DFT results

Crystal & Symmetry & Case & Method & Remark & Result \\
\hline
ordered ZnGe0.5Si0.5P2 & I-42m, #121 & - & PET-OMat-S (machine-learned potential) & - & C44 71.33 GPa; ν_H 0.217; v_L (polycrystal) 6.343 km/s; shear sound speed (polycrystalline) 3.812 km/s; θ_D from the mean sound velocity 463.4 K \\
Zn3Se2Te & Imm2 & - & DFT-LDA & - & frequency of the lowest Γ-point optical mode (negative values denote imaginary frequencies) 59.23 1/cm \\
FeN4 & P-1 & -1% biaxial strain in the (001) plane & DFT (r2SCAN) & - & d_max from N to its first coordination shell 1.484 Å; lattice strain Δd/d_0 of the (001) planes 0.533 % \\
Lu2Ti2O7 & C2/m, #12 & uniaxially strained by -1.5% along [001] & hybrid DFT (HSE06) & - & calculated minimum direct energy gap 5.697 eV; strain energy 1.279 meV/atom; longitudinal stress in uniaxial tension (+) or compression (−) -1.901 GPa \\
MnNi3S4 & P-43m, #215 & (110) biaxial strain, ε = -0.75% & DFT (r2SCAN) & - & average DOS within approximately ±0.2 eV of the Fermi level 0.520 states/eV per atom; strain energy 0.761 meV/atom; mean in-plane normal stress in the tension-positive convention -0.966 GPa \\
NbWO4 & P2/m, #10 & - & r2SCAN+rVV10 & - & E_form -2.05 eV per atom \\
MoN & P63/mmc, #194 & under biaxial strain of +2.4% in the (10-10) plane, other dimensions fixed & PET-OMAD-S (machine-learned potential) & without LO-TO splitting & ω_max(Γ) 574 1/cm \\
HfPt2S6 & C2/m, #12 & - & RS-DDH+SOC & - & calculated E_g 1.73 eV \\
SrZrP2O8 & C2/m, #12 & using the SrZrAs2O8 cell parameters & DFT (PBEsol) & - & average high-frequency dielectric constant 3.063; directionally averaged long-wavelength refractive index 1.750 \\
kotulskite (PdTe) & P63/mmc & - & HISS & - & average DOS within approximately ±0.2 eV of the Fermi level 0.376 states/eV per atom; average Fermi velocity 7.048 10⁵ m/s \\
Zn4Si & Im-3m, #229 & - & hybrid DFT (HSE06) & - & E_form 0.33 eV per atom \\
Al4P3As & Pmm2 & - & GFN1-xTB (tight binding) & without LO-TO splitting & ω_max(Γ) 397 1/cm \\